Calculated properties

compound  symmetry  method  result
KYb(BH4)4  C2/c  r²SCAN  potassium 3p occupation number per atom 6.0; DOS-weighted average of E − E_VBM over occupied K 3p states -11.40 eV; ytterbium 5d occupation number per atom 1.8; DOS-weighted average of E − E_VBM over occupied Yb 5d states -2.58 eV; ytterbium 4f occupation number per atom 13.1; DOS-weighted average of E − E_VBM over occupied Yb 4f states -1.30 eV
Ag1 O8 S2 Te1  C2/m, no. 12  HSE06  calculated VBM–CBM gap 2.12 eV
F7 Mn1 Rb3  P4/mbm, no. 127  r2SCAN+U  total magnetic moment per atom 0.27 μ_B/atom
Au5 K1  P6/mmm, no. 191  r²SCAN  stiffness matrix element C11 111 GPa; stiffness matrix element C12 60.7 GPa; stiffness matrix element C13 86.0 GPa; stiffness matrix element C33 187 GPa; stiffness matrix element C44 33.9 GPa